First-principles data

Ba4Sr3MgSi4 (space group Pm) by optB88-vdW (remark: doubtful: it includes the strain energy of another functional's geometry) -> energy of mixing from BaSrSi and BaMgSi in the Pnma structure 14.11 meV/atom